compound; symmetry; functional; remark; mixing energy relative to InAlN2 and ScAlN2 in the P3m1 structure [meV/atom]
ScIn2Al3N6; #157; optB88-vdW; -; -2.388
Sc2InAl3N6; #157; BLYP; doubtful: it includes the strain energy of another functional's geometry; -1.738